Task: estimate the HSE06 (relaxed in HSE06) result for interstitial oxygen in amorphous InGaZnO4 (at a site where it rests at charge 0 as a peroxide ion, with O bonded to In at 2.12 Å, In at 2.16 Å, and O bonded to In at 2.11 Å) (remark: a learned potential made the glass; not checked against measurements, and a related check on crystals missed; the RPA puts such levels lower in energy; one site in one model).
Answer: (0/2-) transition level below the conduction band 1.11 eV